DFT results

- hexagonal Cs$_3$Ir$_2$Br$_9$ (space group P6$_3$/mmc, hexagonal): r²SCAN ρ$_{calc}$ 5.19 g/cm³, decomposition energy ΔE$_d$ (compound minus competing phases) -21 meV/atom, E$_{coh}$ 3.17 eV atom⁻¹
- cubic KTcO$_3$ (space group Pm$\bar{3}$m, cubic): GGA-PBEsol ρ$_{calc}$ 5.33 g/cm³, total DOS at the Fermi energy 0.36 per eV per atom
- tetragonal RaAu$_2$ (space group I4$_1$/amd, tetragonal): r²SCAN ρ$_{calc}$ 11.23 g/cm³, decomposition energy ΔE$_d$ (compound minus competing phases) 11 meV/atom, E$_{coh}$ 3.51 eV atom⁻¹, total DOS at the Fermi energy 0.35 per eV per atom
- monoclinic NaMgCd$_3$P$_3$ (space group Cm, monoclinic): r²SCAN ρ$_{calc}$ 4.42 g/cm³, decomposition energy ΔE$_d$ (compound minus competing phases) 37 meV/atom, E$_{coh}$ 2.39 eV atom⁻¹
- monoclinic ZrNbS$_4$ (space group P2/m, monoclinic): r²SCAN ρ$_{calc}$ 3.94 g/cm³, decomposition energy ΔE$_d$ (compound minus competing phases) 65 meV/atom, E$_{coh}$ 5.43 eV atom⁻¹, total DOS at the Fermi energy 0.42 per eV per atom
- cubic NaLuSn (space group F$\bar{4}$3m, cubic): r²SCAN ρ$_{calc}$ 5.74 g/cm³, decomposition energy ΔE$_d$ (compound minus competing phases) 179 meV/atom, E$_{coh}$ 3.22 eV atom⁻¹
- 1T'-TaTe2 (space group C2/m): optB86b-vdW ρ$_{calc}$ 9.17 g/cm³, decomposition energy ΔE$_d$ (compound minus competing phases) -40 meV/atom, total DOS at the Fermi energy 0.36 per eV per atom; vs experiment: density 9.4 g/cm³ (monoclinic, 298 K)
- trigonal Ca$_2$Au$_2$PbBi (space group P3m1, trigonal): r²SCAN ρ$_{calc}$ 9.46 g/cm³, decomposition energy ΔE$_d$ (compound minus competing phases) 22 meV/atom, E$_{coh}$ 3.40 eV atom⁻¹, total DOS at the Fermi energy 0.28 per eV per atom